Computed values

PBEsol+DMFT at 600 K with a fixed double counting, paramagnetic predicts that Cr3Si-type V$_3$Ni has a paramagnetic DMFT band gap of 0.0 eV, a mass renormalisation factor within DMFT of 1.34, a linear specific-heat coefficient γ (DMFT, per f.u.) of 17.8 mJ/(mol K²), a highest DMFT-calculated instantaneous local moment along the quantization axis of 1.89 μ_B and a DMFT long-time local moment along one axis in the paramagnetic state, maximum over sites of 0.29 μ_B. As measured, V3Ni (Pm-3n) has a band gap of 0 eV (A15, a metal, no gap). r²SCAN+rVV10 predicts that RbBr$_4$ (P1, #1) has a V/N of 35.9 Å³/atom. r2SCAN meta-GGA gives LiCu4Se4 (R-3m) (no spin) a V/N of 19.0 Å³/atom. r²SCAN+rVV10 gives ZnBeTe$_2$ (I-42d, #122) a magnetization M of 0.00 μB/atom.